When an O atom (bonded to N, and to Hf of the surface) of intact adsorbed N2O on hydroxylated m-HfO₂(1̄11) with terminal and bridging OH coverages of 2.3 and 2.3 nm⁻² (areal coverage of 0.76 per square nanometer) is calculated with r2SCAN ΔSCF on r2SCAN+rVV10 geometries (remark: not checked against measurements), the initial-state contribution to the O 1s core-level shift relative to O bonded to N in gas-phase N₂O is 0.67 eV. We ran r2SCAN+rVV10 on tetrakis(ethylmethylamido)hafnium adsorbed on a full inhibitor layer of acetylacetone (enol) (bound by Hacac → C5H7O2* + ½ H2; 2.7 per nm²) on bare W(110) (1.48 nm² cell) (remark: not checked against measurements) and found that its molecular adsorption energy (negative if bound) is -0.90 eV. We ran RPBE//r2SCAN+rVV10 on the reaction 1/2 Br2(g) → Br(surface) on Br-covered Ag(100) at a coverage of 12.0 Br atoms/nm², starting from the clean surface (1.33 nm² slab cell) (remark: r2SCAN+rVV10 missed its lab check; a rebuilt layer, which a real surface needn't reach) and found that its cumulative average reaction energy up to this coverage, starting from zero is -0.83 eV and its mean differential reaction energy over the coverage step from 9.0 per nm² to this coverage is -0.59 eV. We ran RPBE on r2SCAN+rVV10 geometries on 1H-MoS₂ monolayer, free-standing, with two side-by-side S vacancies in the upper S plane and one Ta atom (remark: the same calculation in r2SCAN+rVV10 missed its lab check; a lower state that displaces an atom of the sheet isn't counted) and found that its depth of the deepest binding site below the free-atom energy (positive if bound) is 6.14 eV and its energy of the most strongly bound site measured from the adatom state on the pristine sheet is -3.83 eV. We ran LAK on RhZrGe (Pnma) (r2SCAN cell and atomic positions, with c > a > b) and found that its ballistic-limit conductance per cross-sectional area, current crossing the (001) plane is 0.461 ×10¹⁵ S/m², its ballistic-limit conductance per cross-sectional area, current crossing the (100) plane is 0.356 ×10¹⁵ S/m², its ballistic-limit conductance per cross-sectional area, current crossing the (010) plane is 0.460 ×10¹⁵ S/m², its ballistic-limit conductance per cross-sectional area, current crossing the (110) plane is 0.439 ×10¹⁵ S/m², its ballistic-limit conductance per cross-sectional area, current crossing the (101) plane is 0.415 ×10¹⁵ S/m² and its ballistic-limit conductance per cross-sectional area, current crossing the (011) plane is 0.480 ×10¹⁵ S/m². We ran PBE0-D3(BJ) on r2SCAN+rVV10 geometries on one CH4 molecule in hydrogenated amorphous silicon carbonitride (SiCN:H) with 21% H (modelled as Si46N32C26H28) (remark: not checked against measurements; the glass is a bond-switching model; for the intact gas, which may also react with the glass; in some cells counted from a lower form of the glass) and found that its energy of solution at the energetically preferred site (w.r.t. the free gas, negative means bound, median of 5 model cells) is -0.38 eV. We ran optB88-vdW//rev-vdW-DF2 on Ir(EtCp)(chd) adsorbed on Ir(211) precovered with 7.7 O per nm² (1.82 nm² cell, chd: 1,3-cyclohexadiene) (remark: the same calculation in rev-vdW-DF2 missed its lab check on clean surfaces) and found that its ΔE_ads (negative for stable adsorption) is -2.18 eV. When the N self-interstitial in AlN (ground-state configuration in each charge state) is calculated with HSE06 hybrid DFT (remark: not checked against measurements), the lowest principal elastic dipole moment at charge 0 (positive sign: defect expands the lattice) is 11.1 eV, the P_2 (q = 0), elastic dipole tensor eigenvalue with P_1 ≤ P_2 ≤ P_3 (positive for expansion) is 12.0 eV and the elastic dipole tensor, max. principal value (q = 0, > 0 for expansion) is 20.8 eV.